First-principles data

FeLi4SbO6 [C2, monoclinic] | r²SCAN+U | electrons per atom (filled shells, Fe 3d) 5.7 | band centre from the valence band top (filled shells, Fe 3d) -5.57 eV | electrons per atom (filled shells, Sb 5s) 0.7 | band centre from the valence band top (filled shells, Sb 5s) -7.86 eV | electrons per atom (filled shells, Sb 5p) 1.1 | band centre from the valence band top (filled shells, Sb 5p) -4.66 eV
AgFe3S2O14H6 [R-3m, rhombohedral] | r²SCAN+U | bulk over shear modulus 1.64 | longitudinal sound speed 5.66 km/s | transverse sound speed 3.28 km/s | mean sound speed 3.64 km/s | Debye temperature 504 K | minimum lattice thermal conductivity 1.5 W/(m K)
CaNb2Ru3 [P4/mmm] | r²SCAN | absorption of a small sphere in water (400 to 700 nm) 9.1 μm²/μm³ | absorption of a small sphere in water (700 to 1350 nm) 3.2 μm²/μm³
InAg2Pr [Fm-3m, cubic] | r²SCAN | states at the Fermi level 0.32 per eV per atom
C19H13Cl2NO2S [P-1] | r²SCAN+rVV10 | electron density of states mass 6.2 m_e | effective density of conduction states at 300 K 3.9e+20 per cm³ | distance to the next conduction band 0.02 eV | hole density of states mass 13 m_e | effective density of valence states at 300 K 1.1e+21 per cm³ | distance to the next valence band 0.10 eV
Mo5VTa6 [Immm, orthorhombic] | r²SCAN | states at the Fermi level per eV per atom of its element (Ta 5d) 0.40 | states at the Fermi level per eV per atom of its element (V 3d) 0.80 | states at the Fermi level per eV per atom of its element (Mo 4d) 0.58
Mg11Ba6F34 [P-1, triclinic] | r²SCAN | bulk over shear modulus 1.78 | longitudinal sound speed 5.23 km/s | transverse sound speed 2.97 km/s | mean sound speed 3.30 km/s | Debye temperature 416 K | minimum lattice thermal conductivity 1.1 W/(m K)
CrGa2S4 [P-1, triclinic] | r²SCAN+rVV10 | elastic constant (C45) 0.2 GPa | elastic constant (C46) -0.7 GPa | elastic constant (C56) 0.0 GPa
Sc3MgZr2 [P4/mmm] | r²SCAN | permittivity at 633 nm (ε1) -4.1 | permittivity at 633 nm (ε2) 18
CdPtCa [Pnma, orthorhombic] | r²SCAN | interband ε2 (3 eV) 9.5 | interband ε2 (5 eV) 3.6
ReCa2NaO6 [P21/c, monoclinic] | r²SCAN | electron effective mass 1.90 m_e
C23H40N2O5 [P1] | r²SCAN+rVV10 | formation energy -0.3 eV/atom
K3Pu2ZrS6 [C2/m] | r²SCAN+rVV10 | sizes of spin moments (with spin-orbit coupling, Pu) 4.67 μB | sizes of spin moments (with spin-orbit coupling, Zr) 0.27 μB | net spin moment (with spin-orbit coupling) 10.68 μB per formula unit
Ti2Zr2C3 [C2/m, monoclinic] | r²SCAN | absorption of a small sphere in water (400 to 700 nm) 14 μm²/μm³ | absorption of a small sphere in water (700 to 1350 nm) 6.6 μm²/μm³
Gd2WO6 [C2/c] | r²SCAN | elastic constant (C46) 12.2 GPa
InPrBa3S6 [R-3c, rhombohedral] | r²SCAN+rVV10 | nearest neighbours (In–S) 2.65 Å | nearest neighbours (Pr–S) 2.86 Å | nearest neighbours (Ba–S) 3.17 Å
SrLa3Ni8 [R3m] | r²SCAN | colour CIELAB (L*) 78 | colour CIELAB (a*) 1 | colour CIELAB (b*) -3 | colour CIELAB (C*) 3
NbBa3F10 [Cmcm, orthorhombic] | r²SCAN | elastic constant (C44) 30.7 GPa | elastic constant (C55) 29.6 GPa | elastic constant (C66) 30.2 GPa
Sn2Ir2Y [P4/nmm, tetragonal] | r²SCAN | field gradient Vzz (Y) 3.06 ×10²¹ V/m² | field gradient's asymmetry (Y) 0.00
BiGaAu6 [P4/mmm, tetragonal] | r²SCAN | colour CIELAB (L*) 87 | colour CIELAB (a*) 0.00 | colour CIELAB (b*) 8 | colour CIELAB (C*) 8
RhGe2Te2Se2 [C2/m, monoclinic] | r²SCAN+rVV10 | interband ε2 (3 eV) 11 | interband ε2 (5 eV) 10
RuCoTaSc [P4mm, tetragonal] | r²SCAN | colour CIELAB (L*) 76 | colour CIELAB (a*) -1 | colour CIELAB (b*) -3 | colour CIELAB (C*) 3
InZn5Pt6 [Immm, orthorhombic] | r²SCAN | elastic constant (C11) 268 GPa | elastic constant (C12) 157 GPa | elastic constant (C13) 161 GPa | elastic constant (C22) 247 GPa | elastic constant (C23) 149 GPa | elastic constant (C33) 264 GPa
NdCsGeI6 [P312, trigonal] | r²SCAN+rVV10 (remark: 4f levels left out) | theoretical least direct gap 3.00 eV | theoretical band gap with spin-orbit coupling 2.83 eV | theoretical least direct gap with spin-orbit coupling 2.84 eV
Ga2MnBaGe [P4/mmm, tetragonal] | r²SCAN | log moment slope with log volume 1.75 | hydrostatic bulk modulus 52.9 GPa
TaRb2I2Br4 [Fmmm, orthorhombic] | HSE | sizes of the largest moments within atomic spheres (Ta) 0.60 μB
Be2CsH5 [P4132, cubic] | r²SCAN | r2SCAN gap without the coupling 5.66 eV
MnAgTlCl6 [P312, trigonal] | r²SCAN+U+rVV10 | sizes of spin moments (with spin-orbit coupling, Mn) 4.48 μB
RbGaSe2O8 [P-3, trigonal] | r²SCAN | mean Bader charge (Rb) 0.91 e | mean Bader charge (Ga) 2.12 e | mean Bader charge (Se) 3.01 e | mean Bader charge (O) -1.13 e
Sn3AuPd5 [P63/mcm, hexagonal] | r²SCAN | width of hyperbolic range 0.00 eV | mean interband ε2 from 800 to 2500 nm 39
BiSb2 [P-3m1, trigonal] | r²SCAN+rVV10 | mean interband ε2 from 800 to 2500 nm 67
AgCs5O [C2/c, monoclinic] | r²SCAN | field gradient Vzz (Ag) -2.03 ×10²¹ V/m² | field gradient's asymmetry (Ag) 0.50 | field gradient Vzz (O) 1.32 ×10²¹ V/m² | field gradient's asymmetry (O) 0.98 | quadrupole coupling size (O) 0.816 MHz | highest NQR line (O) 0.217 MHz